Computed values

Task: estimate the r²SCAN+rVV10 result for a surface Mo atom (bonded to O and 10 Mo, and to O of the adsorbate; 1.2 Å below the adsorbate-free surface's top heavy atom; one of 2 alike) beside reacted hexafluoroacetylacetone (enol) (split into C5HF6O2 (on Mo) and H (on O)) on Mo(110) with one threefold-site O atom per two top-layer Mo atoms (2×1 periodicity) (0.89 nm⁻² coverage) (remark: other products may be lower).
Answer: r(Mo-O) 2.07 Å, smallest bonded Mo–Mo distance 2.61 Å, longest Mo–Mo bond 3.17 Å and Mo–O bond length to the adsorbate 2.29 Å

Task: estimate the r²SCAN+rVV10 result for a Mo atom (in Cl2MoO; bonded to O and 2 Cl, and to 2 N of the surface) of reacted MoO2Cl2 (split into Cl2MoO (on N) and O (on Si)) on NH2/H-terminated Si(100)-(2×1) (one of each per dimer, all NH2 on the same side of the dimer row) (0.85 nm⁻² coverage) (remark: other products may be lower).
Answer: r(Mo-O) 1.65 Å, smallest bond length d(Mo–Cl) 2.35 Å, longest Mo–Cl bond 2.39 Å, shortest Mo–N_surf bond distance 2.20 Å, length of the longest bond from molybdenum to surface nitrogen 2.36 Å and perpendicular height above the outermost heavy atom of the adsorbate-free substrate 1.1 Å

Task: estimate the r²SCAN+rVV10 result for a Mo atom (bonded to O and 4 Cl, and to Ni of the surface) of intact adsorbed MoOCl4 on clean NiAl(110) surface (1.08 nm⁻² coverage) (remark: may be in another magnetic state; at best metastable, as a reacted form is lower).
Answer: r(Mo-O) 1.80 Å, smallest bond length d(Mo–Cl) 2.30 Å, longest Mo–Cl bond 2.68 Å, bond length between adsorbate Mo and surface Ni 2.61 Å and perpendicular height above the outermost heavy atom of the adsorbate-free substrate 2.3 Å

Q: What does r²SCAN+rVV10 give for a Mo atom (in Cl3MoO; bonded to O and 3 Cl, and to 2 Cu of the surface) of the adsorbed product of the step MoOCl4 → MoOCl3* + Cl* on bare Cu(111) (coverage 1.14 per nm²) (remark: may be in another magnetic state; the product may have lower forms)?
A: The r(Mo-O) is 1.66 Å, the smallest bond length d(Mo–Cl) is 2.42 Å, the longest Mo–Cl bond is 2.50 Å, the shortest Mo–Cu_surf bond distance is 2.46 Å, the length of the longest bond from molybdenum to surface copper is 3.08 Å and the perpendicular height above the outermost heavy atom of the adsorbate-free substrate is 2.3 Å.

Q: What does r²SCAN+rVV10 give for a Mo atom (in Cl2MoO; bonded to O and 2 Cl, and to 3 Al of the surface) of the adsorbed product of the step MoO2Cl2 → MoOCl2* + O* on Al(111) (clean surface) (0.91 nm⁻² coverage) (remark: the product may have lower forms)?
A: The r(Mo-O) is 1.84 Å, the smallest bond length d(Mo–Cl) is 2.36 Å, the longest Mo–Cl bond is 2.55 Å, the shortest Mo–Al_surf bond distance is 2.59 Å, the length of the longest bond from molybdenum to surface aluminum is 2.90 Å and the perpendicular height above the outermost heavy atom of the adsorbate-free substrate is 2.0 Å.

Q: What does r²SCAN+rVV10 give for a Mo atom (in Cl3HMoO; bonded to O and 3 Cl, and to O of the surface) of the adsorbed product of the step O-MoCl4* + H2O → O-MoCl3(OH)* + HCl (earlier: MoCl5 binds at O-H and loses Cl as HCl) on hydroxylated α-Al2O3(0001) (15.3 bridging OH/nm²) (0.73 nm⁻² coverage) (remark: the product may have lower forms)?
A: The r(Mo-O) is 1.92 Å, the smallest bond length d(Mo–Cl) is 2.30 Å, the longest Mo–Cl bond is 2.37 Å, the bond length between adsorbate Mo and surface O is 1.73 Å and the perpendicular height above the outermost heavy atom of the adsorbate-free substrate is 2.2 Å.

Task: estimate the r²SCAN+rVV10 result for a Mo atom (in Cl2MoO; bonded to O and 2 Cl, and to 2 Ru of the surface) of the adsorbed product of the step MoO2Cl2 → MoOCl2* + O* on Ru(0001) (clean surface) (0.99 nm⁻² coverage) (remark: the product may have lower forms).
Answer: r(Mo-O) 1.76 Å, smallest bond length d(Mo–Cl) 2.28 Å, longest Mo–Cl bond 2.39 Å, shortest Mo–Ru_surf bond distance 2.35 Å, length of the longest bond from molybdenum to surface ruthenium 2.69 Å and perpendicular height above the outermost heavy atom of the adsorbate-free substrate 2.1 Å